Computed values

## H₃O⁺-assisted cleavage of the Si–O bond by H₃PO₄ in water for the Si(OSiH₃)₂(OH)-OH cluster model of SiO₂, explicit solvation by 3 extra waters, 1 molar etchant in preassociated form, associative channel
B3LYP-D4/C-PCM results
remark: this method missed its lab check
free energy difference at 25 °C between the two points that fix the ωB97M-V barrier (upper minus lower): 69.2 kJ mol⁻¹

## gallium zinc oxide (amorphous, 1 Ga per 5 Zn), O atom (bonded to 4 Zn; 3.52 Å from the defect) at interstitial H (charge -1; as a hydroxyl; nearest metals Zn at 2.3 Å, Zn at 2.3 Å, Zn at 2.4 Å, Zn at 2.6 Å and Zn at 2.9 Å)
r2SCAN results
remark: not checked against measurements; a learned potential made the glass; it may ionize in a larger cell; metals trap two of the electrons, and in HSE06 such forms are almost never as stable as charge +1; includes a lasting rearrangement of the glass; without the cell's charged background, about 0.2 eV higher per unit of positive charge; with the core hole its sign may differ
O 1s binding energy shift in the initial-state approximation, relative to the O mean in the pristine film: -0.18 eV
O 1s BE shift (initial state only, same atom, defective minus pristine): -0.21 eV

## θ-TaN(0001), with a full layer of NH in the places of the next N, C atom (in C6H18HfN3; bonded to 3 H and N; one of 6 alike) of the adsorbed product of the step N-H* + Hf(NMe2)4 → N-Hf(NMe2)3* + HNMe2, coverage 1.12 per nm²
r2SCAN ΔSCF on r2SCAN+rVV10 geometries results
remark: not checked against measurements; an idealized termination; the program warned about the relaxation's electronic state; the slab is probably too thin, so it may be 0.4 eV off; the product may have lower forms
initial-state part of the C 1s shift (relative to C bonded to 3 H and N in gaseous Hf(NMe2)4, a mean over 8 such atoms, after adding the adsorbate-free surface's work function): -1.05 eV

## Ta adatom on free-standing single-layer 1H-MoS₂ containing three empty S columns about one ring
rev-vdW-DF2 on r2SCAN+rVV10 geometries results
remark: not checked against measurements; leaving the opening costs more; at its deepest site the atom has taken the place of one Mo, which it pushed off
through-sheet diffusion barrier from the deepest site: 2.11 eV